First-principles data

With r2SCAN+rVV10, we obtain for Cu$_2$Pb$_3$Se$_2$Te$_3$ [R3m, No. 160] a formation energy of -0.26 eV/atom.

With optB88-vdW, we obtain for ordered Ge$_{3.5}$Si$_{2.5}$C [R3m, No. 160] (remark: doubtful: it includes the strain energy of another functional's geometry) a formation energy of 0.36 eV/atom.

Calculations on SrAg2Sn3 [P6/mmm] with r²SCAN yield a formation energy of -0.20 eV/atom.

Calculations on ZrWS$_3$Te [P3m1, No. 156] with r2SCAN+rVV10 yield a formation energy of -0.92 eV/atom.

With r²SCAN, we obtain for KCoTe$_2$ [R3m, No. 160] a formation energy of -0.48 eV/atom.

Calculations on BaLu$_2$S$_4$ [Fd$\bar{3}$m, No. 227] with r²SCAN yield a formation energy of -2.31 eV/atom.

With r²SCAN, we obtain for ordered Ta$_{0.5}$Nb$_{0.5}$Ni [P4/mmm, No. 123] a formation energy of -0.13 eV/atom.

With SevenNet-l3i5+D3(BJ) (machine-learned potential), we obtain for Hf$_2$Te$_2$SeS$_7$ [P1, No. 1] a formation energy of -0.85 eV/atom.

With LDA, we obtain for InGaNAs [R3m] a formation energy of -0.03 eV/atom.

With r²SCAN, we obtain for PtNiCoAl$_3$ [P4mm, No. 99] a formation energy of -0.72 eV/atom.

Calculations on Rb$_2$Cu$_2$SeTe [P$\bar{6}$m2, No. 187] with r2SCAN+D3(BJ) (remark: doubtful: it includes the strain energy of another functional's geometry) yield a formation energy of -0.70 eV/atom.

With PET-MAD-S 1.6 (machine-learned potential), we obtain for Rb$_2$MgCl$_4$ [I4/mmm, No. 139] a formation energy of -2.26 eV/atom.

With GGA-PBEsol, we obtain for Cd$_3$Zn$_5$S$_6$Se$_2$ [P3m1, No. 156] a formation energy of -0.69 eV/atom.

With optB88-vdW, we obtain for ScPt2In [P4/mmm] a formation energy of -0.90 eV/atom.

With LDA, we obtain for TaIr$_5$ [Cmmm, No. 65] (remark: doubtful: it includes the strain energy of another functional's geometry) a formation energy of -0.41 eV/atom.

With r2SCAN+SOC, we obtain for Mo$_2$Cu$_3$Ag$_3$ [Amm2, No. 38] a formation energy of 0.64 eV/atom.

Calculations on CrHfAs2 [P-3m1] with N12 yield a formation energy of -0.61 eV/atom.

Calculations on CaZnAsH [R$\bar{3}$m, No. 166] with PET-MAD-S 1.6 (machine-learned potential) yield a formation energy of -0.80 eV/atom.

With r2SCAN+rVV10, we obtain for L12 ZrPt3 [Pm-3m] a formation energy of -1.12 eV/atom. In experiments on ZrPt3 (P63/mmc), the formation enthalpy is -552 kJ/mol, or -1.43 eV/atom (298 K).

With r2SCAN+rVV10, we obtain for Zr$_3$CoPtNiAl$_3$ [P$\bar{6}$, No. 174] (remark: doubtful: it includes the strain energy of another functional's geometry) a formation energy of -0.80 eV/atom.

With r2SCAN+D3(BJ)-ATM, we obtain for Mg3CdO4 [Cmmm] a formation energy of -2.51 eV/atom.

With LDA, we obtain for Ba3SrGe2Te8 [Pm] (remark: doubtful: it includes the strain energy of another functional's geometry) a formation energy of -0.98 eV/atom.

With LDA, we obtain for Ti3GaB [Cmcm] (remark: doubtful: it includes the strain energy of another functional's geometry) a formation energy of -0.45 eV/atom.

With PET-OMat-S+D3(BJ) (machine-learned potential), we obtain for Al$_3$As$_2$Sb [I$\bar{4}$m2, No. 119] a formation energy of -0.27 eV/atom.

With N12, we obtain for ordered Ga$_{0.2}$Al$_{0.8}$N [Imm2, No. 44] a formation energy of -1.09 eV/atom.

With r²SCAN, we obtain for ordered Hg$_{0.4}$Cd$_{0.6}$S [R3m, No. 160] a formation energy of -0.58 eV/atom.

Calculations on Hf$_2$N$_2$Se [P6$_3$/mmc, No. 194] with r²SCAN yield a formation energy of -1.90 eV/atom.

Calculations on MoB$_2$ [Pmmn, No. 59] with r²SCAN yield a formation energy of -0.35 eV/atom. Experiment gives MoB2 (hexagonal, P6/mmm) a formation enthalpy of -96.2 kJ/mol (298 K).

With GGA-PBEsol, we obtain for Fr2K2OI2 [I4/mmm] a formation energy of -1.41 eV/atom.

Calculations on Hf$_4$Nb$_4$NiPd$_3$ [I4mm, No. 107] with GGA-PBEsol yield a formation energy of -0.37 eV/atom.

Calculations on Mg3HgO4 [P-43m] with LDA yield a formation energy of -2.27 eV/atom.

Calculations on Sn$_4$SSe$_2$Te [P4/mmm, No. 123] with HSE (remark: doubtful: it includes the strain energy of another functional's geometry) yield a formation energy of -0.32 eV/atom.